Computed values

Compound; Space group; Functional; Mean bond length at the Mg site for 4-fold coordination [angstrom]; Mean bond length at the Zn site for 4-fold coordination [angstrom]
Zn3MgS2Se2; C2; r2SCAN meta-GGA; 2.495; 2.401